Simulation summary

Calculations on a Si_Ge^0 center in ordered V3Ge0.5Si0.5 (space group Pm-3, No. 200) (32-atom cell) with DFT-PBE yield a largest spin moment on one atom of 0.057 μB.
With DFT-HSE06, we obtain for a W_S^0 center (next to 1 Mo and 2 W) in ordered W0.75Mo0.25SSe (space group Pmm2, No. 25) (24-atom cell) a calculated gap between filled and empty levels of 0.706 eV, a net spin moment of the cell of 2 μB and a largest spin moment on one atom of 1.811 μB.
Calculations on a Hg_Al center (next to 8 Al, 3 Nb and 1 Ta) in ordered Ta0.5Nb0.5Al3 (space group C2/m, No. 12) (1 in 18) with PET-OMat-S (machine-learned potential) yield a substitution energy of 1.23 eV.
With DFT-PBE, we obtain for S2SeTe3Zn6 (space group P31m, No. 157) a volume of 25.3 Å³/atom.
Calculations on MnSb4 (space group P-1, No. 2) with MACE-MPA-0 (machine-learned potential) yield a volume of 27.3 Å³/atom.
Calculations on an As_Te center (site 2 of 4) in Sb2SeTe2 (space group P1, No. 1) (1 in 12) with PBE+D3(BJ) yield a lattice constant a of 4.148 Å, a lattice constant b of 7.202 Å, a lattice constant c of 10.06 Å, a mean distance from the doped site to its 6 nearest neighbours of 2.932 Å and a change in volume per atom of -2.220 %.
Calculations on the (0001) surface of trigonal Te (space group P3121) (18.0 Å film) with BLYP yield an ionization potential of 4.83 eV. In the lab, Te (P3121) shows an ionisation energy of 4.9 eV (photoemission threshold).
With DFT-PBEsol, we obtain for the (100) facet of N6Sc5Y (space group C2/m, No. 12) (4.9 Å film) a work function of 3.46 eV.
Calculations on the (11-20) facet of ordered Mg0.5Zn0.5O (space group R3m, No. 160) (4.9 Å film) with PBE+D3(BJ) yield an electron affinity of 3.47 eV.
Calculations on ordered Ba0.5Sr0.5TiO3 (space group Pm, No. 6) with DFT-PBEsol yield a calculated widest gap near the Fermi level of 1.848 eV and a calculated gap between filled and empty levels of 1.848 eV. In the lab, Ba0.5Sr0.5TiO3 (alloy, Pm-3m) shows an optical gap of 3.2 eV (film, spin-coated at 8000 rpm on Si(100), annealed 850 C, reflectance Tauc plot).
With DFT-r2SCAN, we obtain for the (100) facet of AgAlCu (space group Imm2, No. 44) (4.5 Å film) a surface energy of 1.42 J/m2.
With rev-vdW-DF2, we obtain for zinc-blende boron phosphide (space group F-43m, No. 216) a calculated band gap of 1.27 eV. Measurements on it find a band gap of 2.0 eV (298 K).
With DFT-PBE, we obtain for a Fe_Pt center in PtSn2Zn (space group P-3m1, No. 164) (1 in 9) (remark: doubtful) a substitution energy of 1.76 eV.
With DFT-PBEsol, we obtain for Hf3GeSi4O16 (space group P1) a mean distance from Ge to its 4 nearest neighbours of 1.747 Å.
With DFT (LDA), we obtain for the (100) facet of ordered Hg0.8Zn0.2Te (space group I-4m2, No. 119) (9.3 Å film) an ionization potential of 5.17 eV.
Calculations on a two-dimensional structure of palladium(II) bromide (space group R-3m, No. 166) (3 layers) with DFT (LDA) yield a cleavage energy of 0.34 J/m2.